| compound | case | theory | remark | result |
|---|---|---|---|---|
| solid Dy(iPr-guan)3 | molecular crystal in the P1̄ structure, primitive cell of 2 formula units | r²SCAN+rVV10//rev-vdW-DF2 | the same calculation in rev-vdW-DF2 missed its lab check on differences between like compounds | E_sub (no ZPE or thermal corrections) 159.4 kJ/mol; molar enthalpy of sublimation at T = 298 K 156.1 kJ/mol |
| solid Fe(C6H5O)(C5H5) (C6H5O has SMILES [O-]C=C1C=CC=C1) | crystal of discrete molecules, P212121, 4 f.u. per primitive cell | rev-vdW-DF2 | this method missed its lab check on differences between like compounds; this functional's sublimation energies depend on the pseudopotentials | E_sub (no ZPE or thermal corrections) 98.7 kJ/mol; molar enthalpy of sublimation at T = 298 K 92.5 kJ/mol; cohesive energy of the crystal relative to unrelaxed molecules 100.4 kJ/mol; energy change upon gas-phase geometry optimization of a molecule extracted from the crystal -1.7 kJ/mol |
| solid Ga(C12H22N3)H2 (C12H22N3 has SMILES CN(C)Cc1ccc(CNC(C)(C)C)[n-]1) | hypothetical molecular crystal, C2/c, primitive cell containing 4 f.u., structure prototype: the Al analog | rev-vdW-DF2 | this method missed its lab check on differences between like compounds; this functional's sublimation energies depend on the pseudopotentials | E_sub (no ZPE or thermal corrections) 121.5 kJ/mol; enthalpy of sublimation at 298 K, estimated as the static sublimation energy minus 2RT 116.5 kJ/mol; cohesive energy of the crystal relative to unrelaxed molecules 129.6 kJ/mol; energy change upon gas-phase geometry optimization of a molecule extracted from the crystal -8.1 kJ/mol |
| solid Sn(C10H22Se2)Cl4 (C10H22Se2 has SMILES CCCC[Se]CC[Se]CCCC) | molecular crystal in the C2/c structure, primitive cell of 2 formula units | r²SCAN+rVV10//rev-vdW-DF2 | the same calculation in rev-vdW-DF2 missed its lab check on differences between like compounds | E_sub (no ZPE or thermal corrections) 187.2 kJ/mol; molar enthalpy of sublimation at T = 298 K 182.9 kJ/mol |
| solid Al(C17H30N3)(Me)2 (C17H30N3 has SMILES C1CCC(N=C([N-]C2CCCCC2)N2CCCC2)CC1) | molecular crystal, space group Pbcn, 4 formula units per primitive cell | r²SCAN+rVV10//rev-vdW-DF2 | the same calculation in rev-vdW-DF2 missed its lab check on differences between like compounds | E_sub (no ZPE or thermal corrections) 147.0 kJ/mol; enthalpy of sublimation at 298 K, estimated as the static sublimation energy minus 2RT 142.0 kJ/mol |
| solid phase of GeBr₄ | molecular crystal in the P21/c structure, primitive cell of 4 formula units | r²SCAN+rVV10//rev-vdW-DF2 | the same calculation in rev-vdW-DF2 missed its lab check on differences between like compounds | E_sub (no ZPE or thermal corrections) 61.7 kJ/mol; molar enthalpy of sublimation at T = 298 K 56.7 kJ/mol |
| solid Zr(C7H14NO)4 (C7H14NO has SMILES CC(C)N=C([O-])C(C)C) | molecular crystal in the P1̄ structure, primitive cell of 4 formula units | rev-vdW-DF2 | this method missed its lab check on differences between like compounds; this functional's sublimation energies depend on the pseudopotentials | E_sub (no ZPE or thermal corrections) 158.7 kJ/mol; enthalpy of sublimation at 298 K, estimated as the static sublimation energy minus 2RT 153.8 kJ/mol; cohesive energy of the crystal relative to unrelaxed molecules 172.8 kJ/mol; energy change upon gas-phase geometry optimization of a molecule extracted from the crystal -14.1 kJ/mol |
| solid Cu(C9H15N2)2 (C9H15N2 has SMILES CCN=C(C)C=C1CCC[N-]1) | molecular crystal in the C2/c structure, primitive cell of 2 formula units | rev-vdW-DF2 | this method missed its lab check on differences between like compounds; this functional's sublimation energies depend on the pseudopotentials | E_sub (no ZPE or thermal corrections) 140.0 kJ/mol; molar enthalpy of sublimation at T = 298 K 136.3 kJ/mol; cohesive energy of the crystal relative to unrelaxed molecules 142.1 kJ/mol; energy change upon gas-phase geometry optimization of a molecule extracted from the crystal -2.1 kJ/mol |
| solid Os(C7H8)(C6H8) (C7H8 has SMILES Cc1ccccc1, C6H8 has SMILES C1=CCCC=C1) | hypothetical molecular crystal, P1̄, primitive cell containing 2 f.u., structure prototype: the Ru analog | PBE0-D4//rev-vdW-DF2 | the same calculation in rev-vdW-DF2 missed its lab check on differences between like compounds | E_sub (no ZPE or thermal corrections) 94.0 kJ/mol; molar enthalpy of sublimation at T = 298 K 88.4 kJ/mol; D4 vdW part of the vibrationless sublimation energy 106.4 kJ/mol |
| solid Mn(CO)5H | molecular crystal, space group C2/c, 4 formula units per primitive cell | rev-vdW-DF2 | this method missed its lab check on differences between like compounds; this functional's sublimation energies depend on the pseudopotentials | E_sub (no ZPE or thermal corrections) 58.5 kJ/mol; molar enthalpy of sublimation at T = 298 K 53.8 kJ/mol; cohesive energy of the crystal relative to unrelaxed molecules 59.1 kJ/mol; energy change upon gas-phase geometry optimization of a molecule extracted from the crystal -0.6 kJ/mol |
| solid Ta(tBu-amd)2(NtBu)Br | molecular crystal in P21/c with Z = 4 in the primitive cell, ordered approximant of a disordered structure | r²SCAN+rVV10//rev-vdW-DF2 | the same calculation in rev-vdW-DF2 missed its lab check on differences between like compounds | E_sub (no ZPE or thermal corrections) 153.3 kJ/mol; enthalpy of sublimation at 298 K, estimated as the static sublimation energy minus 2RT 148.3 kJ/mol |
| solid In(C5H15N2Si)3 (C5H15N2Si has SMILES CN(C)[N-][Si](C)(C)C) | molecular crystal in the P1̄ structure, primitive cell of 4 formula units | r²SCAN+rVV10//rev-vdW-DF2 | the same calculation in rev-vdW-DF2 missed its lab check on differences between like compounds | E_sub (no ZPE or thermal corrections) 130.6 kJ/mol; enthalpy of sublimation at 298 K, estimated as the static sublimation energy minus 2RT 125.6 kJ/mol |
| sublimation 1/2 Ga2(hmds)2(C7H17N2)2H2(s) → GaC13H36N3Si2(g) (C7H17N2 has SMILES CN(C)CC(C)(C)C[NH-]) | molecular crystal in the P21/c structure, primitive cell of 2 formula units | r²SCAN+rVV10//rev-vdW-DF2 | the same calculation in rev-vdW-DF2 missed its lab check on differences between like compounds | E_sub (no ZPE or thermal corrections) 160.7 kJ/mol; enthalpy of sublimation at 298 K, estimated as the static sublimation energy minus 2RT 155.7 kJ/mol |
| solid In(C7H9O2)3 (C7H9O2 has SMILES CC(=O)C1=C([O-])CCC1) | hypothetical molecular crystal, P21/c, primitive cell containing 4 f.u., structure prototype: the Al analog | r²SCAN+rVV10//rev-vdW-DF2 | the same calculation in rev-vdW-DF2 missed its lab check on differences between like compounds | E_sub (no ZPE or thermal corrections) 195.8 kJ/mol; enthalpy of sublimation at 298 K, estimated as the static sublimation energy minus 2RT 190.8 kJ/mol |
| solid Sr(C5Me5)2(thf)2 | molecular crystal in the C2/c structure, primitive cell of 4 formula units | PBE0-D4//rev-vdW-DF2 | the same calculation in rev-vdW-DF2 missed its lab check on differences between like compounds | E_sub (no ZPE or thermal corrections) 149.8 kJ/mol; enthalpy of sublimation at 298 K, estimated as the static sublimation energy minus 2RT 144.9 kJ/mol; D4 vdW part of the vibrationless sublimation energy 153.1 kJ/mol |
| solid Ca(diglyme)(C2H12B2N)2 (C2H12B2N has SMILES [BH3-][N+]([BH3-])(C)C) | crystalline molecular solid, Pnma symmetry, primitive-cell Z = 4 | r²SCAN+rVV10//rev-vdW-DF2 | the same calculation in rev-vdW-DF2 missed its lab check on differences between like compounds | E_sub (no ZPE or thermal corrections) 145.5 kJ/mol; enthalpy of sublimation at 298 K, estimated as the static sublimation energy minus 2RT 140.5 kJ/mol |